{"compound": "Pt₃Pu₂Si₅", "space_group": "Ibam", "method": "r2SCAN", "electrons per atom (filled shells, Si 3p)": 2.7, "band centre from the Fermi level (filled shells, Si 3p) [eV]": -4.37}
{"compound": "CaSiTeO₆", "space_group": "P-31c", "method": "r2SCAN", "electrons per atom (filled shells, Si 3p)": 0.8, "band centre from the valence band top (filled shells, Si 3p) [eV]": -4.36, "electrons per atom (filled shells, Te 5s)": 0.7, "band centre from the valence band top (filled shells, Te 5s) [eV]": -9.20, "electrons per atom (filled shells, Te 5p)": 1.3, "band centre from the valence band top (filled shells, Te 5p) [eV]": -5.00}
{"compound": "Cu₄Mg₈Ca", "space_group": "I4/mmm", "method": "r2SCAN", "electrons per atom (filled shells, Cu 3d)": 9.8, "band centre from the Fermi level (filled shells, Cu 3d) [eV]": -3.07}
{"compound": "BiIn₃Pt₄Ba₂", "space_group": "P-4m2", "method": "r2SCAN", "electrons per atom (filled shells, Ba 5p)": 6.0, "band centre from the Fermi level (filled shells, Ba 5p) [eV]": -13.57, "electrons per atom (filled shells, Pt 5d)": 9.2, "band centre from the Fermi level (filled shells, Pt 5d) [eV]": -2.94, "electrons per atom (filled shells, In 5s)": 1.4, "band centre from the Fermi level (filled shells, In 5s) [eV]": -5.65}
{"compound": "IrRhNi₂Co", "space_group": "P2₁/m", "method": "r2SCAN", "electrons per atom (filled shells, Co 3d)": 7.6, "band centre from the Fermi level (filled shells, Co 3d) [eV]": -3.00, "electrons per atom (filled shells, Ni 3d)": 8.8, "band centre from the Fermi level (filled shells, Ni 3d) [eV]": -2.18, "electrons per atom (filled shells, Rh 4d)": 8.3, "band centre from the Fermi level (filled shells, Rh 4d) [eV]": -3.12}
{"compound": "Pa₃K₄Si₄O₁₇", "space_group": "C2/m", "method": "r2SCAN", "electrons per atom (filled shells, K 3p)": 6.0, "band centre from the valence band top (filled shells, K 3p) [eV]": -15.71, "electrons per atom (filled shells, Pa 6d)": 1.5, "band centre from the valence band top (filled shells, Pa 6d) [eV]": -6.54, "electrons per atom (filled shells, Pa 5f)": 1.6, "band centre from the valence band top (filled shells, Pa 5f) [eV]": -4.35}
{"compound": "Pd6Au2Si", "space_group": "Amm2", "method": "r2SCAN", "electrons per atom (filled shells, Pd 4d)": 9.4, "band centre from the Fermi level (filled shells, Pd 4d) [eV]": -2.69, "electrons per atom (filled shells, Au 5d)": 9.7, "band centre from the Fermi level (filled shells, Au 5d) [eV]": -4.04, "electrons per atom (filled shells, Si 3p)": 2.5, "band centre from the Fermi level (filled shells, Si 3p) [eV]": -5.17}
{"compound": "Zn₃AgPd₂", "space_group": "P4/mmm", "method": "r2SCAN", "electrons per atom (filled shells, Pd 4d)": 9.6, "band centre from the Fermi level (filled shells, Pd 4d) [eV]": -3.40, "electrons per atom (filled shells, Ag 4d)": 9.9, "band centre from the Fermi level (filled shells, Ag 4d) [eV]": -5.42, "electrons per atom (filled shells, Zn 3d)": 10, "band centre from the Fermi level (filled shells, Zn 3d) [eV]": -7.64}
{"compound": "SnGa₃Ba₂", "space_group": "Fmmm", "method": "r2SCAN", "electrons per atom (filled shells, Ba 5p)": 6.0, "band centre from the Fermi level (filled shells, Ba 5p) [eV]": -13.80, "electrons per atom (filled shells, Ga 4s)": 1.2, "band centre from the Fermi level (filled shells, Ga 4s) [eV]": -6.50, "electrons per atom (filled shells, Ga 4p)": 2.6, "band centre from the Fermi level (filled shells, Ga 4p) [eV]": -2.31}
{"compound": "SnCu₃La₂Ge₄", "space_group": "P-4m2", "method": "r2SCAN", "electrons per atom (filled shells, Sn 5s)": 1.3, "band centre from the Fermi level (filled shells, Sn 5s) [eV]": -8.47, "electrons per atom (filled shells, Sn 5p)": 2.5, "band centre from the Fermi level (filled shells, Sn 5p) [eV]": -4.74, "electrons per atom (filled shells, Ge 4s)": 1.4, "band centre from the Fermi level (filled shells, Ge 4s) [eV]": -8.93}
{"compound": "NiSi", "space_group": "Pmmn", "method": "r2SCAN", "electrons per atom (filled shells, Ni 3d)": 8.9, "band centre from the Fermi level (filled shells, Ni 3d) [eV]": -3.08, "electrons per atom (filled shells, Si 3p)": 2.9, "band centre from the Fermi level (filled shells, Si 3p) [eV]": -5.49}
{"compound": "Ta₂TiTe₄", "space_group": "C2/m", "method": "r2SCAN", "electrons per atom (filled shells, Ti 3d)": 2.9, "band centre from the Fermi level (filled shells, Ti 3d) [eV]": -1.58, "electrons per atom (filled shells, Ta 5d)": 4.1, "band centre from the Fermi level (filled shells, Ta 5d) [eV]": -2.46, "electrons per atom (filled shells, Te 5s)": 1.7, "band centre from the Fermi level (filled shells, Te 5s) [eV]": -11.97}
{"compound": "Zn₄Au₃Mn", "space_group": "C2/m", "method": "r2SCAN", "electrons per atom (filled shells, Mn 3d)": 5.6, "band centre from the Fermi level (filled shells, Mn 3d) [eV]": -3.41, "electrons per atom (filled shells, Au 5d)": 9.8, "band centre from the Fermi level (filled shells, Au 5d) [eV]": -5.12, "electrons per atom (filled shells, Zn 3d)": 10, "band centre from the Fermi level (filled shells, Zn 3d) [eV]": -7.75}
{"compound": "CoSnF6", "space_group": "R-3", "method": "r²SCAN+U", "electrons per atom (filled shells, F 2p)": 5.6, "band centre from the valence band top (filled shells, F 2p) [eV]": -3.86}
{"compound": "C₁₆H₁₉FO", "space_group": "P2₁", "method": "r²SCAN+rVV10", "electrons per atom (filled shells, F 2p)": 5.3, "band centre from the valence band top (filled shells, F 2p) [eV]": -4.91}
{"compound": "LiCuRuF6", "space_group": "Pc", "method": "r2SCAN", "electrons per atom (filled shells, Cu 3d)": 9.3, "band centre from the valence band top (filled shells, Cu 3d) [eV]": -2.33, "electrons per atom (filled shells, Ru 4d)": 5.9, "band centre from the valence band top (filled shells, Ru 4d) [eV]": -2.77, "electrons per atom (filled shells, F 2p)": 5.6, "band centre from the valence band top (filled shells, F 2p) [eV]": -5.68}
{"compound": "RhTi₆Sb₂", "space_group": "P-62m", "method": "r2SCAN", "electrons per atom (filled shells, Ti 3d)": 3.0, "band centre from the Fermi level (filled shells, Ti 3d) [eV]": -1.49, "electrons per atom (filled shells, Rh 4d)": 8.2, "band centre from the Fermi level (filled shells, Rh 4d) [eV]": -3.48, "electrons per atom (filled shells, Sb 5s)": 1.5, "band centre from the Fermi level (filled shells, Sb 5s) [eV]": -10.47}
{"compound": "ReRb₂Br₅F", "space_group": "I4mm", "method": "r²SCAN+rVV10", "electrons per atom (filled shells, F 2p)": 5.6, "band centre from the valence band top (filled shells, F 2p) [eV]": -4.49}
{"compound": "TaPd3Au", "space_group": "C2/m", "method": "r2SCAN", "electrons per atom (filled shells, Ta 5d)": 3.8, "band centre from the Fermi level (filled shells, Ta 5d) [eV]": -3.23, "electrons per atom (filled shells, Pd 4d)": 9.2, "band centre from the Fermi level (filled shells, Pd 4d) [eV]": -3.30, "electrons per atom (filled shells, Au 5d)": 9.6, "band centre from the Fermi level (filled shells, Au 5d) [eV]": -4.91}
{"compound": "Sr₃Ba₂Ge₄", "space_group": "P2₁/c", "method": "r2SCAN", "electrons per atom (filled shells, Ba 5p)": 6.0, "band centre from the Fermi level (filled shells, Ba 5p) [eV]": -13.73, "electrons per atom (filled shells, Ge 4s)": 1.6, "band centre from the Fermi level (filled shells, Ge 4s) [eV]": -7.60, "electrons per atom (filled shells, Ge 4p)": 3.8, "band centre from the Fermi level (filled shells, Ge 4p) [eV]": -1.36}
{"compound": "Sn₃Rh₂Y₂", "space_group": "C2/m", "method": "r2SCAN", "electrons per atom (filled shells, Y 4d)": 2.0, "band centre from the Fermi level (filled shells, Y 4d) [eV]": -2.21, "electrons per atom (filled shells, Rh 4d)": 8.5, "band centre from the Fermi level (filled shells, Rh 4d) [eV]": -2.53, "electrons per atom (filled shells, Sn 5s)": 1.3, "band centre from the Fermi level (filled shells, Sn 5s) [eV]": -7.99}
{"compound": "BiCdSb", "space_group": "C2", "method": "r²SCAN+rVV10", "electrons per atom (filled shells, Sb 5s)": 1.8, "band centre from the Fermi level (filled shells, Sb 5s) [eV]": -9.16, "electrons per atom (filled shells, Sb 5p)": 3.6, "band centre from the Fermi level (filled shells, Sb 5p) [eV]": -2.74}
{"compound": "CaGe2Br6", "space_group": "C2/m", "method": "r²SCAN+rVV10", "electrons per atom (filled shells, Ge 4s)": 2.0, "band centre from the valence band top (filled shells, Ge 4s) [eV]": -6.03, "electrons per atom (filled shells, Ge 4p)": 1.6, "electrons per atom (filled shells, Br 4p)": 5.4, "band centre from the valence band top (filled shells, Br 4p) [eV]": -2.21}
{"compound": "Bi₆In₈Sr", "space_group": "R-3", "method": "r²SCAN+rVV10", "electrons per atom (filled shells, In 5s)": 1.5, "band centre from the Fermi level (filled shells, In 5s) [eV]": -4.72, "electrons per atom (filled shells, In 5p)": 1.6, "electrons per atom (filled shells, Bi 6s)": 1.7, "band centre from the Fermi level (filled shells, Bi 6s) [eV]": -10.97, "electrons per atom (filled shells, Bi 6p)": 3.4}
{"compound": "In₄Au₅Pd₂", "space_group": "P2/m", "method": "r2SCAN", "electrons per atom (filled shells, In 5p)": 2.3, "band centre from the Fermi level (filled shells, In 5p) [eV]": -4.02}
{"compound": "beta-TaLi₃O₄", "space_group": "C2/c", "method": "r2SCAN", "electrons per atom (filled shells, Ta 5d)": 2.4, "band centre from the valence band top (filled shells, Ta 5d) [eV]": -3.28, "electrons per atom (filled shells, O 2p)": 5.1, "band centre from the valence band top (filled shells, O 2p) [eV]": -1.78}
{"compound": "C9H10F6O5", "space_group": "P21", "method": "r²SCAN+rVV10", "electrons per atom (filled shells, C 2p)": 2.3, "band centre from the valence band top (filled shells, C 2p) [eV]": -5.35, "electrons per atom (filled shells, H 1s)": 0.7, "band centre from the valence band top (filled shells, H 1s) [eV]": -5.07, "electrons per atom (filled shells, O 2p)": 4.6, "band centre from the valence band top (filled shells, O 2p) [eV]": -3.60}
{"compound": "VTaPaO₆", "space_group": "P-31c", "method": "r²SCAN+U", "electrons per atom (filled shells, V 3d)": 3.4, "band centre from the valence band top (filled shells, V 3d) [eV]": -0.63, "electrons per atom (filled shells, O 2p)": 4.8, "band centre from the valence band top (filled shells, O 2p) [eV]": -4.35}
{"compound": "Sr4Cu3Mn2O4S4", "space_group": "Ibam", "method": "r2SCAN", "electrons per atom (filled shells, S 3p)": 5.2, "band centre from the Fermi level (filled shells, S 3p) [eV]": -3.95}
{"compound": "Ga₃IrSc₆", "space_group": "P2₁/m", "method": "r2SCAN", "electrons per atom (filled shells, Sc 3d)": 1.9, "band centre from the Fermi level (filled shells, Sc 3d) [eV]": -1.82, "electrons per atom (filled shells, Ir 5d)": 8.0, "band centre from the Fermi level (filled shells, Ir 5d) [eV]": -3.16, "electrons per atom (filled shells, Ga 4s)": 1.2, "band centre from the Fermi level (filled shells, Ga 4s) [eV]": -6.61}
{"compound": "K₇O₂Br₃", "space_group": "I4/mmm", "method": "r²SCAN+rVV10", "electrons per atom (filled shells, K 3p)": 6.0, "band centre from the valence band top (filled shells, K 3p) [eV]": -14.11, "electrons per atom (filled shells, O 2p)": 5.4, "band centre from the valence band top (filled shells, O 2p) [eV]": -0.52, "electrons per atom (filled shells, Br 4p)": 5.7, "band centre from the valence band top (filled shells, Br 4p) [eV]": -4.06}
{"compound": "Sn₂InLaCl₈", "space_group": "P-1", "method": "r²SCAN+rVV10", "electrons per atom (filled shells, Sn 5s)": 1.9, "band centre from the valence band top (filled shells, Sn 5s) [eV]": -4.70, "electrons per atom (filled shells, Sn 5p)": 1.4, "electrons per atom (filled shells, Cl 3p)": 5.4, "band centre from the valence band top (filled shells, Cl 3p) [eV]": -2.72}